r²SCAN run on Ti4RhPd in P4/mmm, tetragonal finished: heat of formation = -0.57 eV atom⁻¹
r²SCAN run on PtCoSi2 in P21, monoclinic finished: heat of formation = -0.35 eV atom⁻¹
PBEsol+D3(BJ) run on Zn5S2Te3 in I-4m2 finished: heat of formation = -0.49 eV atom⁻¹
SCAN run on Zr3TaN in Pm-3m, cubic (remark: doubtful: it includes the strain energy of another functional's geometry) finished: heat of formation = -0.76 eV atom⁻¹